Calculated properties

With DFT-PBEsol, we obtain for a sheet of FeBr2 a lowest optical phonon at the zone centre (negative if imaginary) of 93.00 cm⁻¹.